Computed values

| compound | space group | system | method | work function [eV] |
|---|---|---|---|---|
| Y<sub>4</sub>NbN<sub>5</sub> | I4, No. 79 | (110) slab, t<sub>film</sub> = 5.3 Å | HSE06 hybrid DFT | 2.41 |
| Ca<sub>3</sub>ZnAl<sub>3</sub>Ge<sub>2</sub> | P-62m, No. 189 | (10-10) slab, t<sub>film</sub> = 18.1 Å | DFT (PBEsol) | 2.92 |
| Mg<sub>4</sub>Au<sub>3</sub>Cu | R-3m, No. 166 | (11-20) slab, t<sub>film</sub> = 6.8 Å | HSE06 hybrid DFT | 4.01 |
| LiMoOsAl | F-43m, No. 216 | (110) slab, t<sub>film</sub> = 4.3 Å | r2SCAN meta-GGA | 3.72 |
| La2Cu6P3 | P-62m | (10-10) surface, 12.4 Å film | DFT-LDA | 3.07 |
| MgPtIn | I4mm, No. 107 | (100) slab, t<sub>film</sub> = 8.7 Å | BEEF-vdW | 4.07 |
| Pd4Si | P4/nbm | (101) surface, 9.1 Å film | MS-B86bl | 4.57 |
| NbNi3 | P63/mmc | (10-10) surface, 8.8 Å film | DFT (PBEsol) | 4.55 |